aqueous-phase [Ru(CH3S)(H2O)5]2+, octahedral, doublet, ligand bound by 1 thiol S; ligand, in any protonation state: methanethiolate
functional: ωB97M-V/SMD//B3LYP-D4 with 12 explicit outer waters
total intrinsic atomic orbital charge on the outer waters: 0.64 e

aqueous-phase [Co(NH3)6]2+, spin-3/2 octahedral complex
functional: ωB97M-V/SMD//B3LYP-D4 with 12 explicit outer waters
remark: a structure keeps a stray imaginary mode
total intrinsic atomic orbital charge on the outer waters: 0.17 e